Simulation summary

1. ordered Sr₀.₅Ca₀.₅ZrO₃ in I4̄2m, under uniaxial strain of -1% in the [001] direction: rigid-ion Morse (force field) energy relative to the unstrained cell 1.854 meV/atom, uniaxial stress, positive in tension -4.425 GPa